{"compound": "gaseous Ta(NtBu)(NH2)", "system": "name: amido(tert-butylimido)tantalum", "method": "ωB97X-D3(BJ)", "vibrational zero-point energy [eV]": 4.127}
{"compound": "gaseous HfCl(NH2)3", "system": "name: triamidochlorohafnium", "method": "ωB97X-D3(BJ)", "vibrational zero-point energy [eV]": 2.050}
{"compound": "gaseous W(NH2)", "system": "name: amidotungsten", "method": "ωB97X-D3(BJ)", "remark": "a ground state's spin is unsure", "vibrational zero-point energy [eV]": 0.658}
{"compound": "gaseous Ta(O)H⁺", "system": "doublet, cation of: hydridooxotantalum", "method": "ωB97X-D3(BJ)", "remark": "a ground state's spin is unsure", "vibrational zero-point energy [eV]": 0.234}
{"compound": "gaseous Si(allyl)Cl3⁻", "system": "doublet, anion of: (allyl)trichlorosilane", "method": "ωB97X-D3(BJ)", "vibrational zero-point energy [eV]": 2.046}
{"compound": "gaseous NbO2(OH)⁺", "system": "doublet, cation of: hydroxodioxoniobium", "method": "ωB97X-D3(BJ)", "vibrational zero-point energy [eV]": 0.501, "minimum harmonic frequency ω_min [cm^-1]": 180, "maximum harmonic vibrational wavenumber [cm^-1]": 3835}
{"compound": "gaseous PtBr(CO)2⁻", "system": "singlet, anion of: bromodicarbonylplatinum", "method": "ωB97X-D3(BJ)", "vibrational zero-point energy [eV]": 0.443, "minimum harmonic frequency ω_min [cm^-1]": 47, "maximum harmonic vibrational wavenumber [cm^-1]": 2078}
{"compound": "gaseous MoOCl(NEtMe)⁺", "system": "doublet, cation of: chloro(ethylmethylamido)oxomolybdenum", "method": "ωB97X-D3(BJ)", "vibrational zero-point energy [eV]": 3.163}